Simulation summary

Sc2CoSiAs4 (P-6m2) by PBEsol → calculated energy gap 0.00 eV